First-principles data

adsorbed nitrogen atom on a rhodium (111) surface already bearing 1.9 acetylacetonate groups per square nanometer, 1.57 nm² cell, acac: acetylacetonate / rev-vdW-DF2 (remark: this method missed its lab check on clean surfaces; the clean surface's cell may differ in width) / change in adsorption energy from the clean surface (positive if weaker): -0.01 eV
Ti(N(CH3)2)2Cl2 adsorbed on Al-terminated γ-TiAl(110) precovered with 3.7 N(CH3)2 per nm², 1.37 nm² cell / RPBE//rev-vdW-DF2 (remark: the same calculation in rev-vdW-DF2 missed its lab check on clean surfaces; it binds differently on the clean surface) / change in adsorption energy from the clean surface (positive if weaker): 0.99 eV
Mo(cyclo[CCHCHCHCHCH])(CO)3 adsorbed on Mo(110) precovered with 11.4 O per nm², 1.75 nm² cell / optB88-vdW//rev-vdW-DF2 (remark: the same calculation in rev-vdW-DF2 missed its lab check on clean surfaces; an adsorbate's ring lies on the surface, and has nearly left its metal; the layer has a lower arrangement that the search missed) / change in adsorption energy from the clean surface (positive if weaker): 3.58 eV
WCl6 adsorbed on Si-terminated tetragonal WSi2(112) precovered with 4.8 CH3 per nm², 1.24 nm² cell / r2SCAN+rVV10//rev-vdW-DF2 (remark: the same calculation in rev-vdW-DF2 missed its lab check on clean surfaces; includes a transfer of charge that depends on the cell, and is probably overstated; an adsorbed state may be short-lived; it binds differently on the clean surface) / change in adsorption energy from the clean surface (positive if weaker): 1.78 eV
SiH4 adsorbed on Si-terminated CoSi2(111) precovered with 3.4 (EtCp) per nm², 1.49 nm² cell / RPBE//rev-vdW-DF2 (remark: the same calculation in rev-vdW-DF2 missed its lab check on clean surfaces; the layer has a lower arrangement that the search missed; the clean surface's cell may differ in width) / change in adsorption energy from the clean surface (positive if weaker): 0.07 eV
Pt(CH3)3Cp adsorbed on Si-terminated PtSi(011) (axes b < a < c) precovered with 17.7 Pt per nm², 1.58 nm² cell / rev-vdW-DF2 (remark: this method missed its lab check on clean surfaces; it binds differently on the clean surface) / change in adsorption energy from the clean surface (positive if weaker): -1.06 eV
Al(C2H5)3 adsorbed on Al/Rh-terminated RhAl(110) precovered with 9.9 F per nm², 1.01 nm² cell / rev-vdW-DF2 (remark: this method missed its lab check on clean surfaces; the surface itself rearranges; the layer rearranges into a lower form than its reference; it may split as it lands; the layer has a lower arrangement that the search missed; the search may have missed a lower arrangement of the layer; may include a further rebuilding of the surface; it binds differently on the clean surface) / change in adsorption energy from the clean surface (positive if weaker): -0.51 eV
CH2OH adsorbed on the Ir(211) surface with 1.6 preadsorbed acetylacetonate ligands per nm², 1.82 nm² cell, acac: acetylacetonate / rev-vdW-DF2 (remark: this method missed its lab check on clean surfaces; an adsorbed state may be short-lived; the layer has a lower arrangement that the search missed; the search may have missed a lower arrangement of the layer; the clean surface's cell may differ in width) / change in adsorption energy from the clean surface (positive if weaker): 0.05 eV
Ir(CH2CHCH2)(CH2CCH2) adsorbed on Si-terminated IrSi(011) (axes b < a < c) precovered with 15.3 Si per nm², 1.57 nm² cell / RPBE//rev-vdW-DF2 (remark: the same calculation in rev-vdW-DF2 missed its lab check on clean surfaces; the surface itself rearranges; the layer is metastable; it binds differently on the clean surface) / change in adsorption energy from the clean surface (positive if weaker): -0.64 eV
atomic H adsorbed on Al-terminated θ-CuAl2(001) precovered with 2.2 hfac per nm², 1.83 nm² cell, hfac: hexafluoroacetylacetonate / rev-vdW-DF2 (remark: this method missed its lab check on clean surfaces; the layer rearranges into a lower form than its reference; the search may have missed a lower arrangement of the layer; the clean surface's cell may differ in width) / change in adsorption energy from the clean surface (positive if weaker): -0.08 eV
SiH3SiHSiH3 on Co/Si-terminated CoSi(100) + 3.2 Me-amd/nm² precoverage, 1.56 nm² cell, Me-amd: N,N'-dimethylacetamidinate / r2SCAN+rVV10//rev-vdW-DF2 (remark: the same calculation in rev-vdW-DF2 missed its lab check on clean surfaces; the layer has a lower arrangement that the search missed; the slab's lower magnetic state isn't used; the clean surface's cell may differ in width) / change in adsorption energy from the clean surface (positive if weaker): 3.90 eV
SiH2Cl on NiSi(111) (Ni/Si termination) precovered by 1-dimethylamino-2-propoxide at 1.9 per nm², 1.54 nm² cell, dmap: 1-dimethylamino-2-propoxide / RPBE//rev-vdW-DF2 (remark: the same calculation in rev-vdW-DF2 missed its lab check on clean surfaces; the layer has a lower arrangement that the search missed; the clean surface's cell may differ in width) / change in adsorption energy from the clean surface (positive if weaker): 0.32 eV
SiH3N(CH3)2 adsorbed on Ru/Si-terminated CsCl-type RuSi(110) precovered with 3.1 PF3 per nm², 0.97 nm² cell / rev-vdW-DF2 (remark: this method missed its lab check on clean surfaces; it may split as it lands) / change in adsorption energy from the clean surface (positive if weaker): 0.56 eV
Ru(cymene)(tmm) adsorbed on Ru(0001) precovered with 1.9 tmm per nm², 1.59 nm² cell, cymene: p-cymene, tmm: trimethylenemethane / optB88-vdW//rev-vdW-DF2 (remark: the same calculation in rev-vdW-DF2 missed its lab check on clean surfaces; it binds differently on the clean surface) / change in adsorption energy from the clean surface (positive if weaker): 0.45 eV
SiH2Cl2 adsorbed on Si-terminated MnP-type RhSi(011) (axes b < a < c) precovered with 4.4 CH2CHCH2 per nm², 1.58 nm² cell / optB88-vdW//rev-vdW-DF2 (remark: the same calculation in rev-vdW-DF2 missed its lab check on clean surfaces; an adsorbed state may be short-lived) / change in adsorption energy from the clean surface (positive if weaker): 0.04 eV
AlH(CH3)2 adsorbed on Al-terminated Al3Ti(110) precovered with 10.0 Cl per nm², 1.4 nm² cell / optB88-vdW//rev-vdW-DF2 (remark: the same calculation in rev-vdW-DF2 missed its lab check on clean surfaces; the surface itself rearranges; an adsorbed state may be short-lived; the layer has a lower arrangement that the search missed; may include a further rebuilding of the surface; it binds differently on the clean surface) / change in adsorption energy from the clean surface (positive if weaker): -0.18 eV
atomic Cl adsorbed on Si-terminated tetragonal MoSi2(112) precovered with 2.4 (CH3)3CN per nm², 1.65 nm² cell / rev-vdW-DF2 (remark: this method missed its lab check on clean surfaces; the clean surface's cell may differ in width) / change in adsorption energy from the clean surface (positive if weaker): 0.03 eV
SiH3SiH2SiH2 on Si-terminated Mo3Si(110) with 3.7 preadsorbed N(CH3)2 per nm², 1.35 nm² cell / RPBE//rev-vdW-DF2 (remark: the same calculation in rev-vdW-DF2 missed its lab check on clean surfaces; the layer rearranges into a higher form than its reference, and a lower one may exist; an adsorbate has partly split; the search may have missed a lower arrangement of the layer) / change in adsorption energy from the clean surface (positive if weaker): 0.69 eV
SiH2I2 at Ni-terminated Ni2Si(100) (δ phase, b < a < c axis convention) precovered by 2.9 CH2CHCH2 per nm², 1.05 nm² cell / rev-vdW-DF2 (remark: this method missed its lab check on clean surfaces; the layer rearranges into a higher form than its reference, and a lower one may exist; it may split as it lands; an adsorbate has partly split; an adsorbed state may be short-lived) / change in adsorption energy from the clean surface (positive if weaker): 1.23 eV
atomic H adsorbed on Al-terminated RuAl(100) precovered with 2.5 Me-amd per nm², 1.61 nm² cell, Me-amd: N,N'-dimethylacetamidinate / optB88-vdW//rev-vdW-DF2 (remark: the same calculation in rev-vdW-DF2 missed its lab check on clean surfaces; the clean surface's cell may differ in width) / change in adsorption energy from the clean surface (positive if weaker): -0.20 eV
PF3-precovered (3.3 nm⁻²) Al/Co-terminated CoAl(110) with AlH3(N(CH3)3) adsorbed, 0.91 nm² cell / RPBE//rev-vdW-DF2 (remark: the same calculation in rev-vdW-DF2 missed its lab check on clean surfaces; it may split as it lands) / change in adsorption energy from the clean surface (positive if weaker): 0.49 eV
SiH3Cl adsorbed on Si-terminated NbSi2(10-12) precovered with 3.9 N(CH3)2 per nm², 1.53 nm² cell / rev-vdW-DF2 (remark: this method missed its lab check on clean surfaces; an adsorbed state may be short-lived; it binds differently on the clean surface) / change in adsorption energy from the clean surface (positive if weaker): 0.68 eV